First-principles data

* AlN (aluminium nitride) in P6₃mc, ordered alloy with Y substituting for 1 of 8 Al atoms, wurtzite-type, uncharged Al₇YN₈ cell in space group P3m1, under pure shear stress along [1̄21̄0] on (101̄0), remaining stresses relaxed: DFT (PBEsol) (remark: not checked against measurements; earlier instabilities weren't tested) ideal shear strength (ISS) taken as the first peak in true stress 11.5 GPa, engineering shear strain at peak shear stress 24.5 %, relative change in ideal shear strength τ_max vs. the pure host -31.7 %
* a-Al₂O₃, one Ar atom, at rest in the lowest-energy site of one cell, centered 2.3 Å from the nearest atom of the pristine glass, shortest contact Ar–Al 2.47 Å: r2SCAN+rVV10 (remark: a learned potential made the glass) guest harm. vib. freq. (highest, glass fixed) 280 cm^-1, 2nd highest harmonic frequency of the guest (host atoms fixed) 210 cm^-1, 3rd highest harmonic normal-mode frequency of the gas species with the glass network fixed 120 cm^-1